{"compound": "Sr3Ti2AlO9", "space_group": "No. 164", "system": "W at the Ti position, 1 in 6", "method": "DFT (r2SCAN)", "density of states within about 0.4 eV of the Fermi level [states/eV per atom]": 0.254}